Calculated properties

Crystal, Space group, Case, Functional, Remark, Surface energy per unit area [J/m2]
Mg2YPd4Al(11-20) surface, "R-3m, No. 166", 4.5 Å thick layer, PET-OMat-S (machine-learned potential), -, 0.99
Ta2CN(11-20) surface, "P-6m2, No. 187", 4.5 Å thick layer, PET-OMAD-S (machine-learned potential), -, 2.91
LiRhSe2(10-10) surface, "P-3m1, No. 164", 9.8 Å thick layer, HSE06, doubtful: it includes the strain energy of another functional's geometry, 0.82
Cs2SnCl3Br(100) surface, "I4mm, No. 107", 8.2 Å thick layer, MACE-MPA-0 (machine-learned potential), -, 0.16